First-principles data

Within r²SCAN, Na2GaAlO4 (I-4) is found to have a ΔHf of -2.4 eV per atom.

Within r²SCAN, Cu2HfSeS2 (C2/m) is found to have a band center ε_3p − E_VBM of occupied S states of -4.24 eV.

Sr2Bi3 (Pnna) was studied in r²SCAN+rVV10, where its imaginary part of the dielectric constant due to interband transitions at 3 eV equals 12 and its imaginary part of the dielectric constant due to interband transitions at 5 eV equals 6.7.

C10H14B2Cl4N2O4Pt (P-1) was studied in r²SCAN+rVV10, where its hole eff. mass (2° from a) equals 4.4 m_0 and its hole effective mass at 13 degrees from the crystallographic c direction equals 27 m_0.